Computed values

According to rev-vdW-DF2, an ordered monolayer of the thiol C6H5F9S (R-SH → RS* + ½ H2, R = 1H,1H,2H,2H-perfluorohexyl) on clean Co(0001) single-crystal surface (grafting density 2.72 molecules/nm², 1 per simulation cell) (remark: this kind of calculation missed its lab check) has a monolayer thickness (from the uncoated surface's top atom to the molecules', not counting H) of 8.5 Å. According to HSE06 on r2SCAN geometries, an O atom (bonded to 2 In and 1 Zn; 2.66 Å from the defect) at interstitial H (charge +1; as a hydroxyl; nearest metals In at 2.6 Å, In at 2.6 Å, In at 2.6 Å, In at 2.7 Å and Zn at 2.8 Å) in amorphous In-Zn-O with In:Zn = 2:1 (remark: such values missed their lab check; a learned potential made the glass; includes a lasting rearrangement of the glass) has a quadrupole coupling C_Q of ¹⁷O of 5.48 MHz. According to HSE06 on r2SCAN geometries, an O atom (bonded to 2 In and 2 Zn; 3.67 Å from the defect) at interstitial H (charge -1; as H on metal; nearest metals Zn at 1.6 Å, Zn at 1.7 Å, In at 3.3 Å, Zn at 3.5 Å and In at 3.6 Å) in amorphous In-Zn-O with In:Zn = 1:1 (remark: such values missed their lab check; a learned potential made the glass; usually not the lowest form at this charge) has a quadrupole coupling C_Q of ¹⁷O of -1.46 MHz. According to HSE06, a nearest-neighbor S_N–v_Ga pair in GaN (charge +1, spin 3/2, about C3v symmetry, nucleus: Ga with 3 N at 1.92 to 1.93 Å and 1 S at 2.29 Å, 3.32 Å from the atom with the most spin, mean of 3 alike) (remark: the ground state is unsure) has a quadrupole coupling eQVzz/h of ⁶⁹Ga of 31.6 MHz, a field-gradient asymmetry η of 0.19, a net spin on the atom (in its Voronoi cell) of 0.007 electrons, a net p spin on the atom (in its PAW sphere) of 0.004 electrons and a net d spin on the atom (in its PAW sphere) of 0.001 electrons. At the LAK on r2SCAN geometries level, a Ga atom (bonded to 5 O at 1.92 to 1.97 Å) in amorphous Ga-Zn-O with Ga:Zn = 5:1 (defect-free quenched configuration #4) (remark: such values missed their lab check; a learned potential made the glass) shows a quadrupole coupling C_Q of ⁷¹Ga of 22.4 MHz. At the r2SCAN+rVV10//rev-vdW-DF2 level, Al–I bond scission in AlI* to give Al* and I* on Al-terminated NiAl(100) (remark: the same calculation in rev-vdW-DF2 missed its lab check) shows an activation barrier from the adsorbed reactant of 0.29 eV and an energy of the transition state relative to the gas-phase reactant of -2.89 eV. At the LC-ωPBE-D3(BJ)/SMD//B3LYP-D4 level, the aqueous cleavage of the Nb-N bond of NbO(OH)2-NHNbO(OH)2 (a cluster model of the oxidised surface of a nitride of Nb) by F⁻ (3 further explicit waters, etchant at 1 mol/L, a path on which the metal first binds the new group) (remark: this method missed its lab check; the metal has fewer neighbors than in many solids, so may react far more easily than its film; the metal may hold too few waters; ωB97M-V's barriers on metals are below measured ones; forms with a further bridge, which can be much lower, were left out) shows a Gibbs energy barrier at 25 °C (largest rise from the reactants or any minimum reached first) of 28.1 kJ/mol and a log10 of the Eyring rate per bond in s⁻¹ (25 °C, 1 mol/L of etchant) of 7.9. At the r2SCAN + T-matrix and Boltzmann transport level, the N_O defect in corundum-type Ga2O3 (defect charge +5, off-center N resembling an interstitial next to a vacancy, scattering by free carriers excluded, 1e20 defects per cm³, at 300 K within the RTA) (remark: this method missed its lab check on dopants that give free carriers; the defect's scattering is probably a little low) shows a phonon frequency (below which 50% of the heat is carried) of 1.9 THz and a phonon mean free path (below which 50% of the heat is carried) of 59 nm. At the ωB97X-D3(BJ) level, the reactant complex of the gas-phase protolysis Ni(dmap)2 + N2H4 → Ni(NH2NH)(dmap) + Hdmap (singlet; Hdmap: 1-dimethylamino-2-propanol, dmap: 1-dimethylamino-2-propoxide) shows an entropy at 298 K and 1 bar relative to the separated reactants of -148.1 J/(mol K) and a total Hirshfeld charge on the first reactant's atoms of 0.01 e. At the binary-encounter-Bethe (BEB) theory on Hartree-Fock orbitals with an ωB97M-V threshold level, gaseous SiPhCl2 (name: dichloro(phenyl)silicon) (remark: this method missed its lab check) shows a peak total electron-impact ionization cross section of 20.8 Å². According to r2SCAN, interstitial H in amorphous SnO2 (remark: a learned potential made the glass; not checked against measurements; the RPA puts such levels lower in energy; some of its traps are shallow in r2SCAN, and may ionise in a larger cell) has a standard deviation over samples of the transition level (+1/-1, between each charge's most stable site) of 0.08 eV. According to rev-vdW-DF2, NH3(ads) on Mo(321) precovered with cyclopentadienyl (Cp) groups at 2.4 per nm² (lateral cell area: 1.67 nm²) (remark: this method missed its lab check on clean surfaces; the layer has a lower arrangement that the search missed; the clean surface's cell may differ in width) has a change in adsorption energy from the clean surface (positive if weaker) of 0.50 eV.